| crystal | space group | system | functional | remark | result | measured |
|---|---|---|---|---|---|---|
| NiCo₄ | Immm | biaxial ε∥ = -1.2%, (100) plane | DFT-r2SCAN | - | density of states within about 0.2 eV of the Fermi level 0.865 states/eV per atom; spin polarisation near the Fermi level -68.88 %; largest spin moment on one atom 1.957 μB; energy relative to the unstrained cell 4.386 meV/atom; mean in-plane stress, positive in tension -5.428 GPa | - |
| BaAl₂O₄ (barium aluminate) | Ama2 | biaxial ε∥ = +1%, (001) plane | DFT-HSE06 | - | theoretical smallest direct gap 5.564 eV | unstrained BaAl2O4 (P63): band gap 5.8 eV (approximate) |
| InGa2BAs4 | Pmm2 | - | DFT-r2SCAN | without LO-TO splitting | highest zone-center phonon frequency 567 cm⁻¹ | - |
| ordered Hf₀.₅Zr₀.₅O₂ | Pmn2₁ | +3% uniaxial deformation along [100], cell otherwise fixed | DD-r2SCANH | - | theoretical smallest direct gap 5.410 eV | - |
| Sc₃InY₂O₆ | C2/m | - | DFT-r2SCAN | - | density of states within about 0.4 eV of the Fermi level 0.320 states/eV per atom; highest zone-centre vibration of the computed cell 634.1 cm⁻¹; energy of mixing from YScO2 and InScO2 in the R-3m structure 23.48 meV/atom | - |
| RuYNaH₆ | F4̄3m | - | DFT-PBEsol | - | Poisson's ratio (Hill average) 0.225; longitudinal speed of sound in a polycrystal 5.565 km/s; transverse speed of sound in a polycrystal 3.315 km/s; elastic Debye temperature 520.2 K | - |
| HgCd₂Zn₃Te₆ | P3m1 | - | DFT-PBEsol | - | elastic Debye temperature 180.0 K | - |
| Zr₂C (dizirconium carbide) | P3̄1m | - | SOGGA11 | - | volume 17.1 Å³ per atom | - |
| Be3MgSeTe3 | R3m | - | GFN1-xTB (tight binding) | - | volume 21.8 Å³ per atom | - |
| Cd₂SrP₂ | P3̄m1 | - | PET-MAD-S 1.6+D3(BJ) (machine-learned potential) | - | volume 23.5 Å³ per atom | - |
| TiCaLi₂O₄ | I4̄2m | - | r2SCAN+SOC | - | theoretical band gap 4.97 eV | - |
| CdSnO₃ (cadmium metastannate) | R3c | - | WC | - | formation energy -1.42 eV per atom | - |
| Sn3Pb2Si3 | Amm2 | at 1 GPa | DFT-HSE06 | - | density of states within about 0.2 eV of the Fermi level 0.058 states/eV per atom | - |
| ordered CrIn₀.₅Ga₀.₅O₄ | Imm2 | - | DFT-PBEsol | - | formation energy -1.63 eV per atom | - |
| AgLaAs | P6₃/mmc | - | HISS | - | density of states within about 0.2 eV of the Fermi level 0.745 states/eV per atom; shear modulus (Hill average) 41.71 GPa; Young's modulus (Hill average) 106.6 GPa; elastic constant C11 162.5 GPa; elastic constant C12 61.65 GPa; elastic constant C13 56.67 GPa | - |
| ordered In₀.₅Ga₀.₅Sb | Pmc2₁ | - | DFT-PBEsol | - | formation energy -0.08 eV per atom | - |
| Cd2ZnSe3 | P3m1 | - | DFT-PBEsol | - | volume 26.1 Å³ per atom | - |
| ordered MgSe₀.₅Te₀.₅ | P3m1 | - | DFT-r2SCAN | - | lowest optical phonon at the zone centre (negative if imaginary) 51.09 cm⁻¹; mean lattice thermal conductivity at 300 K 12.65 W/(m K); lattice thermal conductivity across the c axis at 300 K 13.43 W/(m K); lattice thermal conductivity along the c axis at 300 K 11.08 W/(m K); mean lattice thermal conductivity at 300 K with a single isotope of each element 13.40 W/(m K) | - |
| NbAg4 | I4/m | - | r2SCAN+SOC | - | formation energy 0.33 eV per atom | - |
| RuTaK₂O₆ | Fm3̄m | - | DFT-PBEsol | doubtful | shear modulus (Hill average) 121.3 GPa; Young's modulus (Hill average) 301.5 GPa; elastic constant C11 428.9 GPa; elastic constant C12 78.08 GPa; elastic constant C44 94.48 GPa; Poisson's ratio (Hill average) 0.242 | - |
| ordered MgAs₀.₅P₃.₅ | P1 | - | DFT-PBEsol | - | shear modulus (Hill average) 35.30 GPa; Young's modulus (Hill average) 88.44 GPa; highest zone-centre vibration of the computed cell 470.5 cm⁻¹; energy of mixing from MgP4 and MgAs4 in the P21/c structure 10.58 meV/atom; Poisson's ratio (Hill average) 0.253; longitudinal speed of sound in a polycrystal 6.110 km/s | - |
| ScGaN2 | P4/nmm | - | M06-SX | - | theoretical band gap 1.75 eV | - |
| Ni7Ge | Fm-3m | +3.6% biaxial strain in the (001) plane | r2SCAN+SOC | - | net magnetic moment 0.45 μB per atom | - |
| LaIBr₂ | Cmc2₁ | +2% uniaxial deformation along [100], cell otherwise fixed | HLE17 | doubtful | theoretical band gap 1.20 eV | - |
| ordered ZnS₀.₈Se₀.₂ | R3m | - | DFT-r2SCAN | - | theoretical smallest direct gap 2.149 eV | - |
| AlTe (aluminum monotelluride) | R3̄m | biaxial ε∥ = +1.5%, (0001) plane | r2SCAN+rVV10 | - | energy relative to the unstrained cell 3.749 meV/atom; mean in-plane stress, positive in tension 1.261 GPa | - |
| Al₃Cu₂W₃ | P3m1 | - | PET-OMat-S (machine-learned potential) | - | volume 15.8 Å³ per atom | - |
| RuIr₃ | Pm3̄m | - | DFT-HSE06 | - | density of states within about 0.2 eV of the Fermi level 0.618 states/eV per atom | - |
| Ca₂SnO₄ (calcium orthostannate) | Pbam | 12 GPa | DFT-PBEsol | without LO-TO splitting | highest zone-center phonon frequency 643 cm⁻¹ | - |
| Cd₃SSe₂ | Imm2 | - | DFT-r2SCAN | without LO-TO splitting | highest zone-center phonon frequency 266 cm⁻¹ | - |
| ZnBa₂O₂Br₂ | C2/m | - | r2SCAN+D3(BJ)-ATM | - | volume 24.6 Å³ per atom | - |
| GaV₄C₂As | P6̄m2 | - | optB88-vdW | - | volume 12.0 Å³ per atom | - |